- AlGa2P2Sb (Cm), +2% biaxial strain in the (100) plane: HSE06 hybrid DFT calculated minimum direct energy gap 1.552 eV
- tetragonal Cu₅NiCo₂ (I4/mmm): EAM (force field) bulk elastic modulus 129 GPa
- orthorhombic Tl₂H₂I₃Br (Fmm2): HSE06 hybrid DFT lattice parameter a 8.580 angstrom, b-axis length 11.30 angstrom, lattice constant c 11.31 angstrom, mass density 5.279 g/cm^3, mean distance to the closest neighbouring atom 2.253 angstrom, shortest H–neighbor distance in the first coordination shell 1.522 angstrom
- orthorhombic SrCdCu₄O₆ (Pmm2): MACE-MPA-0 (machine-learned potential) (remark: doubtful: the cell and its end members may not have kept one structure) SrCu₂O₃–CdCu₂O₃ mixing energy (Pmmn endmembers as reference) 2.784 meV atom⁻¹
- AgPt5 (C2/m): r2SCAN meta-GGA mass density 19.32 g/cm^3, mean distance to the closest neighbouring atom 2.756 angstrom, lattice parameter a 12.33 angstrom, b-axis length 2.769 angstrom, lattice constant c 5.585 angstrom, angle β between the conventional lattice vectors a and c 102.5 degrees
- rhombohedral Fr₄ZnAsP (R3m): optB86b-vdW volume 44.8 Å³/atom
- hexagonal LaInO₃ (P6₃/mmc), (0001) biaxial strain, ε = +2.4%: DFT (PBEsol) (remark: without LO-TO splitting) highest Γ-point phonon frequency 630 cm-1
- rhombohedral BeHg₃TeS₃ (R3m): DFT (PBEsol) volume 24.1 Å³/atom
- orthorhombic K₃NbO₄ (Imm2): DFT (PBEsol) volume 22.7 Å³/atom
- monoclinic Hf₂SnS₄TeSe (Cm): vdW-DF-C09 (remark: doubtful: it includes the strain energy of another functional's geometry) E_form -1.19 eV per atom
- rhombohedral NaLi₂MoF₆ (R-3): HSE06 hybrid DFT largest local spin magnetic moment μ_spin 2.008 μ_B
- tetragonal Tl₂At₃ (I4₁/amd): DFT-LDA (remark: without LO-TO splitting) highest Γ-point phonon frequency 114 cm-1